Crystal & Symmetry & System & Functional & Nearest O–W separation [angstrom] \\
\hline
W & Im-3m & Al-O pair (Al on W's site and interstitial O), 108-site supercell, 4.78 Å apart, sharing 1 host neighbour, O beside 4 W & DFT-r2SCAN & 1.94 \\